Task: estimate the HSE06 result for Ca2Sn3O8 [C2/m].
Answer: formation energy -2.2 eV atom⁻¹

Task: estimate the r2SCAN result for Cs2SiSe4 [C2/m].
Answer: formation energy -1.0 eV atom⁻¹